PBEsol on HSE06 geometries predicts that the V_Ge defect in germanium (at the measured lattice, charge -3, spin 1/2, about C1 symmetry, nucleus: Ge with 4 Ge at 2.46 to 2.52 Å, 5.63 Å from the atom with the most spin) (remark: probably depends on the cell's size; sensitive to the k-mesh) has a spin density integrated over the atom's Voronoi cell of 0.015 electrons.
harmonic transition-state theory on RPBE//rev-vdW-DF2 predicts that the surface reaction CHCOH_ads → COH_ads + CH_ads over Ni(111) has a lg(k_fwd/s⁻¹) at 200 °C of 2.8, a lg(k_fwd/s⁻¹) at 300 °C of 4.6, a lg(k_fwd/s⁻¹) at 400 °C of 5.9, a log10 of the backward rate constant in site⁻¹ s⁻¹ at 300 °C and unit coverages of 3.6 and a log10 of the reactive uptake coefficient per gas-surface collision at T = 300 °C of 0.0.
r²SCAN molecular dynamics predicts that one impact of a neutral 15 eV He atom on bare W(100) (incident along the normal, on a line that passes 0.81 Å from W at the top and 1.67 Å from W 1.5 Å below the top, slab at 0 K) (remark: not checked against measurements; one trajectory, not a mean) has a final kinetic energy of the scattered He atom of 14.12 eV, a final-to-initial energy ratio of scattered He of 94.1 %, an angle between the outgoing direction of the reflected He and the surface normal of 34 degrees and a scattering angle of reflected He relative to the incident direction of 146 degrees.
r2SCAN gives an In atom (neighbours O at 2.09, 2.15, 2.21 and 2.32 Å; nearest metal Ga at 3.00 Å; 2.01 Å from the defect) with the most spin in its sphere at an O vacancy (charge +1; the missing O was bonded to 2 In and 1 Ga; nearest metals In at 2.0 Å, In at 2.2 Å, Ga at 2.8 Å, Zn at 3.8 Å and Zn at 4.0 Å) in reduced-density amorphous InGaZnO4 (ρ = 5.53 g cm⁻³) (remark: not checked against measurements; a learned potential made the glass; this method's Ga and In couplings were 30 to 70% too small in two measured radicals; the isotropic part lacks core polarization; this form is never the stable one in HSE06) an isotropic hyperfine parameter a for In-115 of 3572 MHz, an A_min(¹¹⁵In) (hyperfine principal value of smallest magnitude) of 3489 MHz, an intermediate-magnitude principal value of the ¹¹⁵In hyperfine tensor of 3496 MHz and a ¹¹⁵In hyperfine interaction along the principal axis of strongest coupling of 3732 MHz.